hydroxylated α-cristobalite SiO2(101) (single silanols, 4.9 OH/nm²), band of the O-H stretch of hydrogen-bonded OH bonded to Mo and Si (one mode per cell) at the reacting site after the step Mo(CO)6 → Mo(CO)5* + CO, 1.6 nm² cell; rev-vdW-DF2 (remark: the product may have lower forms); d_avg of the bonds involved in the stretching mode 0.991 Å
α-Al2O3(0001) (hydroxylated, bridging OH: 15.3 nm⁻²), band of the O-H stretch of hydrogen-bonded OH bonded to two Al (the 3rd highest in wavenumber of 3 such; one mode per cell) at the reacting site after the step O-H* + SiMe3Cl → O-SiMe3* + HCl, 1.4 nm² cell; rev-vdW-DF2 (remark: the product may have lower forms); d_avg of the bonds involved in the stretching mode 0.975 Å
hydroxylated (-111)-oriented monoclinic HfO2 surface with 2.3 × 10¹⁴ terminal and 2.3 × 10¹⁴ bridging OH per cm², band of the O-H stretch of OH bonded to two Hf (one mode per cell) at the reacting site after the step O-H* + SiMe3(NMe2) → O-SiMe3* + HNMe2, 1.3 nm² cell; DFT (PBEsol) (remark: the product may have lower forms); d_avg of the bonds involved in the stretching mode 0.976 Å
bare β-Si3N4(0001), band of the C-H stretch of CH3 bonded to C (the 3rd highest in wavenumber of 3 such; one mode per cell) at the reacting site after the step Hf(NEtMe)4 → Hf(NEtMe)3* + NEtMe*, 1.5 nm² cell; rev-vdW-DF2 (remark: the product may have lower forms); d_avg of the bonds involved in the stretching mode 1.116 Å
Si(001)-2×1 with adsorbed H on all spectator sites, band of the Ge-H stretch of GeH bonded to Ge and two Si (one mode per cell) at the reacting site after the step H2O(g) → OH* + H* (at the two atoms of one dimer (bare Ge and bare Ge)), 2.4 nm² cell; rev-vdW-DF2 (remark: the product may have lower forms); d_avg of the bonds involved in the stretching mode 1.553 Å
clean Ru(0001) surface, band of the antisymmetric Ru-O stretch of O bonded to C and three Ru (mixed with the skeletal bend at Ru bonded to O and 9 Ru; 2 modes per cell) at the reacting site before the step OMe* + H* → MeOH (earlier: MeOH dissociates at a bond to H), 1.0 nm² cell; DFT (PBEsol); d_avg of the bonds involved in the stretching mode 2.136 Å
bare AlN(10-10), band of the Mo-N stretch of N bonded to two Al and Mo (one mode per cell) at the reacting site after the step MoO2Cl2 → MoO2Cl* + Cl*, 0.9 nm² cell; rev-vdW-DF2 (remark: the product may have lower forms); d_avg of the bonds involved in the stretching mode 1.837 Å
hydroxylated (0001)-oriented wurtzite ZnO surface with 5.6 × 10¹⁴ bridging OH/cm², band of the Si-O stretch of O bonded to Si and two Zn (one mode per cell) at the reacting site after the step O-H* + SiMe3(NMe2) → O-SiMe3* + HNMe2, 1.1 nm² cell; r²SCAN+rVV10 (remark: the slab has an unscreened polarization field; the product may have lower forms); d_avg of the bonds involved in the stretching mode 1.630 Å; interatomic force constant along the bond axis, from the Cartesian Hessian 26.3 eV/Å²; share of the assigned vibration in the band 69 %
OH/H-terminated Ge(100)-(2×1) (one of each per dimer, all OH on the same side of the dimer row), band of the Ge-O stretch of OH bonded to Ge (one mode per cell) at the reacting site before the step O-H* + MoO2Cl2 → O-MoO2Cl* + HCl, 1.3 nm² cell; rev-vdW-DF2; d_avg of the bonds involved in the stretching mode 1.821 Å
clean Si0.75Ge0.25(001)-2×1, band of the Ge-H stretch of GeH3 bonded to Si (one mode per cell) at the reacting site after the step GeH4(g) → GeH3* + H* (at the two atoms of one dimer (bare Si and bare Si)), 2.4 nm² cell; DFT (PBEsol) (remark: the product may have lower forms); d_avg of the bonds involved in the stretching mode 1.536 Å
clean Si0.5Ge0.5(001)-2×1, band of the Si-H stretch of SiH3 bonded to Si (one mode per cell) at the reacting site after the step SiH4(g) → SiH3* + H* (at the two atoms of one dimer (bare Si and bare Si)), 2.5 nm² cell; r²SCAN+rVV10 (remark: the product may have lower forms); d_avg of the bonds involved in the stretching mode 1.486 Å; interatomic force constant along the bond axis, from the Cartesian Hessian 16.6 eV/Å²
4H-SiC(0001), with one H on each top Si atom, band of the Si-H stretch of SiH bonded to three C (4 modes per cell) at the reacting site before the step Si-H* + SiMe3(NMe2) → Si-SiMe3* + HNMe2, 1.0 nm² cell; rev-vdW-DF2; d_avg of the bonds involved in the stretching mode 1.502 Å